Calculated properties

pristine Mo(110), surface Mo atom (bonded to 10 Mo, and to Ti and Br of the adsorbate; level with the adsorbate-free surface's top heavy atom; one of 4 alike) beside reacted TiBr4 (split into Br2Ti (on Mo) and 2 × Br (on Mo)), coverage 0.89 per nm² by r2SCAN ΔSCF on r2SCAN+rVV10 geometries (remark: its lab check passed, but had no case like this; other products may be lower) -> core-level Mo 3d5/2 binding energy (from the Fermi level, calibrated to one measured line) 227.65 eV, core-level Mo 3d5/2 binding-energy shift (relative to the substrate's own line) -0.24 eV, initial-state part of the Mo 3d5/2 shift (relative to the substrate's own line) -0.19 eV, final-state (screening) part of the Mo 3d5/2 shift (relative to the substrate's own line) -0.05 eV